Calculated properties

Compound & System & Method & Remark & Core-level Hf 4f7/2 binding-energy shift (relative to the substrate's own line) [eV] \\
\hline
fluorinated monoclinic HfO2(-111), with 18.3 F per nm² & surface Hf atom (bonded to 4 F and 4 O; 2.3 Å below the adsorbate-free surface's top heavy atom) beside intact adsorbed EtOH, coverage 0.76 per nm² & HSE06 ΔSCF on r2SCAN+rVV10 geometries & its lab check passed, but had no case like this; the surface is metastable, as it has a lower form; a bond of the surface opens; less sure for a transition metal in a compound & 1.07 \\